Simulation summary

[GFN1-xTB (tight binding)] Ga3AlP3As [Cm], under biaxial strain of +1.5% in the (010) plane: volume = 22.9 A^3/atom
[GGA-PBE] Na2AlInSi4O12 [C2]: volume = 11.2 A^3/atom
[LDA] gallium tantalate [P1]: ΔE_f = -2.64 eV/atom
[GGA-PBE] YLaAl2O6 [P-3m1]: volume = 12.9 A^3/atom
[MACE-MPA-0 (machine-learned potential)] 4H-silicon carbide, under biaxial strain of +1% in the (11-20) plane: strain-induced change in total energy = 3.375 meV/atom, mean in-plane stress (negative in compression) = 5.049 GPa
[HSE06@PBE] ZrSi5N8 [Pm], under biaxial strain of +3% in the (010) plane: theoretical min. direct gap = 3.393 eV
[PBEsol+D3(BJ)] zincblende indium(III) phosphide [F-43m], under biaxial strain of -0.5% in the (001) plane: lowest optical phonon frequency at Γ (imaginary shown as negative) = 312.0 cm^-1
[SevenNet-l3i5 (machine-learned potential)] CaAgGe [P-62m], under biaxial strain of +1% in the (0001) plane: strain-induced change in total energy = 0.789 meV/atom, mean in-plane stress (negative in compression) = 0.561 GPa